{"formula": "fluorinated monoclinic HfO2(-111), with 18.3 F per nm²", "case": "one impact of a neutral 25 eV He atom, incident along the normal, on a line that passes 1.14 Å from F 1.0 Å above the top and 1.30 Å from Hf 0.5 Å below the top, slab at 0 K, depths below the host's highest atom, negative above it", "xc": "r2SCAN molecular dynamics", "remark": "the total energy wasn't well conserved; one trajectory, not a mean", "slab kinetic energy at 12.3 fs [eV]": 0.97, "slab kinetic energy at 14.4 fs [eV]": 1.12, "slab kinetic energy at 34.6 fs [eV]": 3.74, "slab kinetic energy at 43.3 fs [eV]": 6.25, "slab kinetic energy at 107.4 fs [eV]": 6.15, "slab kinetic energy at 182.8 fs [eV]": 5.63}
{"formula": "clean (0001)-oriented ruthenium surface", "case": "one impact of a neutral 35 eV Ar atom, normally incident, aimed 0.77 Å from a top-layer Ru atom and 1.30 Å from one 2.0 Å deep, substrate temperature 0 K, depths relative to the highest substrate atom, negative above it", "xc": "r2SCAN molecular dynamics", "remark": "one trajectory, not a mean", "slab kinetic energy at 29.5 fs [eV]": 11.86, "slab kinetic energy at 38.6 fs [eV]": 12.12, "slab kinetic energy at 56.1 fs [eV]": 12.09, "slab kinetic energy at 64 fs [eV]": 10.88, "slab kinetic energy at 71.7 fs [eV]": 8.59, "slab kinetic energy at 87.1 fs [eV]": 8.06}
{"formula": "initially clean buckled-dimer Si(100)-p(2×2) with 10.2 Cl atoms added per nm²", "case": "one impact of a neutral 50 eV Ar atom, at normal incidence, aiming point 0.1 Å from the highest-lying atom (Cl), impact line 0.10 Å from Cl 1.0 Å higher than the top and 1.68 Å from Si at the top, slab temperature 0 K, depths taken below the host's highest atom, negative above it", "xc": "r2SCAN molecular dynamics", "remark": "one trajectory, not a mean", "slab kinetic energy at 0.8 fs [eV]": 0.00, "slab kinetic energy at 5 fs [eV]": 0.00, "slab kinetic energy at 9.2 fs [eV]": 0.01, "slab kinetic energy at 13.6 fs [eV]": 0.50, "slab kinetic energy at 18.9 fs [eV]": 12.58, "slab kinetic energy at 20.3 fs [eV]": 19.98}
{"formula": "amorphous Al₂O₃ bearing F, in a rearranged configuration", "case": "one impact of a neutral 25 eV H atom, normal incidence at 0 K, aimed 0.1 Å off the highest Al, the path missing an F 1.3 Å above the top by 0.84 Å and a top-level Al by 0.10 Å, z measured downward from the host's highest atom, negative above it", "xc": "r2SCAN molecular dynamics", "remark": "one trajectory, not a mean; a learned potential made the glass", "slab kinetic energy at 5.6 fs [eV]": 0.90, "slab kinetic energy at 6.6 fs [eV]": 2.51, "slab kinetic energy at 8.6 fs [eV]": 2.61, "slab kinetic energy at 10.5 fs [eV]": 2.24, "slab kinetic energy at 11.5 fs [eV]": 2.04, "slab kinetic energy at 13.4 fs [eV]": 1.66}
{"formula": "clean (110)-oriented molybdenum surface", "case": "one impact of a neutral 5 eV Cl atom, normally incident, aimed 0.87 Å from a top-layer Mo atom and 0.84 Å from one 2.1 Å deep, substrate temperature 0 K, depths relative to the highest substrate atom, negative above it", "xc": "r2SCAN molecular dynamics", "remark": "one trajectory, not a mean", "slab kinetic energy at 1.3 fs [eV]": 0.00, "slab kinetic energy at 11.1 fs [eV]": 0.01, "slab kinetic energy at 20.4 fs [eV]": 0.03, "slab kinetic energy at 32.3 fs [eV]": 0.78, "slab kinetic energy at 46.8 fs [eV]": 3.74, "slab kinetic energy at 59.9 fs [eV]": 2.50}
{"formula": "reconstructed adsorbate-free β-Si₃N₄(0001)", "case": "one impact of a neutral 25 eV He atom, target at 0 K, bombarded at normal incidence, line of incidence 1.78 Å from N (0.8 Å below the surface) and 0.46 Å from Si (1.9 Å below), depth zero at the highest host atom, negative on the vacuum side", "xc": "r2SCAN molecular dynamics", "remark": "the pseudopotentials make the closest collision's repulsion too low; one trajectory, not a mean", "slab kinetic energy at 83.7 fs [eV]": 3.40}
{"formula": "TiN(111), with a full layer of NH in the places of the next N", "case": "one impact of a neutral 25 eV Ar atom, perpendicular incidence, path missing H (1.0 Å above the top) by 1.44 Å and H (1.0 Å above the top) by 1.54 Å, slab temperature 0 K, depth origin at the host's highest atom, increasing downward", "xc": "r2SCAN molecular dynamics", "remark": "one trajectory, not a mean", "slab kinetic energy at 65.3 fs [eV]": 5.58, "slab kinetic energy at 107.3 fs [eV]": 6.95, "slab kinetic energy at 123.8 fs [eV]": 10.13, "slab kinetic energy at 138.8 fs [eV]": 11.65, "slab kinetic energy at 168.3 fs [eV]": 9.78, "slab kinetic energy at 208.8 fs [eV]": 7.10}